- ordered Hf₀.₅Zr₀.₅O₂ [Pc], La(Zr)–Ga(Hf) center, polar orthorhombic phase, Hf and Zr in alternate (001) planes, charge -1, spin 1/2, about C1 symmetry, nucleus: Hf with 7 O at 2.02 to 2.31 Å, 2.12 Å from the atom with the most spin: r2SCAN on HSE06 geometries (remark: this charge is never the stable one; the isotropic part lacks core polarization) isotropic hyperfine coupling constant of ¹⁷⁷Hf -7.08 MHz, axial part (A∥ − A_iso)/2 of the ¹⁷⁷Hf hyperfine tensor 1.28 MHz
- Rh(cyclo[CCHCHCHCH]) adsorbed on Si-terminated MnP-type RhSi(011) (axes b < a < c) precovered with 15.2 Si per nm², simulation cell of 1.58 nm² in the surface plane: RPBE//rev-vdW-DF2 (remark: the same calculation in rev-vdW-DF2 missed its lab check on clean surfaces; the surface itself rearranges; an adsorbed state may be short-lived) E_form (ref. Rh(s), CH₄(g), H₂(g)) 5.43 eV, weakening of adsorption relative to the clean surface (positive if weaker) -1.00 eV
- a-ZrO₂/a-SiO₂ stack, O atom (bonded to 3 Zr at 1.97 to 2.60 Å; 1.5 Å from the defect's centre; 2.1 Å into the amorphous ZrO2 from the interface) at an O vacancy (charge 0; 2.8 Å into the amorphous ZrO2 from the interface) in a stack: r2SCAN ΔSCF on HSE06 geometries (remark: atoms' shifts narrowly missed their lab check; one small model of the interface; includes a wider rearrangement of the stack; atoms move off their sites) O 1s binding energy shift relative to the average inside the defect-free amorphous ZrO₂ -0.41 eV
- Langmuir–Hinshelwood step Ni(tmeda)(CH₃)Cl* + H* → Ni(tmeda)Cl* + CH₄* on Ni(111), tmeda: tetramethylethylenediamine: optB88-vdW//rev-vdW-DF2 (remark: the same calculation in rev-vdW-DF2 missed its lab check; only an estimate, as no saddle converged; further bonds break past the saddle) activation energy relative to the separately adsorbed reactants 0.73 eV